Simulation summary

1. GaN(0001), with three F for every four top Ga atoms, reaction GaBr* + F* + SiBr4(g) → GaBr2* + SiFBr3(g) at a top Ga atom (originally bonded to 3 N and 3 F), 1.40 nm² cell: ωB97M-V//r2SCAN+rVV10 (remark: not checked against measurements; a state may be metastable; the polar slab has an unscreened field) reaction energy of the ligand's uptake -1.12 eV
2. fluorinated (-111) surface of monoclinic ZrO2 with 18.0 F atoms per nm², reaction Zr(NH2)2* + F* + NH3(g) → Zr(NH2)3* + HF(g) at a top Zr atom (originally bonded to 6 F; already out on the surface, 6.4 Å from its lattice site), in a rebuilt form of the surface, 1.33 nm² cell: RPBE//r2SCAN+rVV10 (remark: not checked against measurements; a state may be metastable; includes a rearrangement of the surface; the surface has many rebuilt forms, and lower ones may exist; the surface is metastable, as it has a lower form) reaction energy of the ligand's uptake -0.24 eV
3. non-crystalline ZrF4, reaction Zr(NMe2)3* + F* + HNMe2(g) → Zr(NMe2)4* + HF(g) at a top Zr atom (originally bonded to 6 F), 1.39 nm² cell: rev-vdW-DF2//r2SCAN+rVV10 (remark: not checked against measurements; a state may be metastable; one site of one small amorphous model) reaction energy of the ligand's uptake 2.00 eV
4. GaF3(01-12) at its sixfold site, reaction GaBr* + F* + HBr(g) → GaBr2* + HF(g) at a top Ga atom (originally bonded to 6 F), 2.01 nm² cell: ωB97M-V//r2SCAN+rVV10 (remark: not checked against measurements; a state may be metastable) reaction energy of the ligand's uptake 0.02 eV